Computed values

* the reaction Ru(CH2CHCHCH2)(PhEt)(g) + 8 H2O(g) → Ru(s) + PhEt(g) + 4 CO2(g) + 11 H2(g), PhEt: ethylbenzene: ωB97M(2) with measured sublimation enthalpies (remark: the same calculation in ωB97M-V missed its lab check) 298 K reaction enthalpy 2.31 eV
* Mo(s) formation from Mo(CH2CHCHCH2)3(g) and 24 N2O(g) with 12 CO2(g), 9 H2(g) and 24 N2(g) as by-products: CCSD(T) with measured sublimation enthalpies 298 K reaction enthalpy -73.83 eV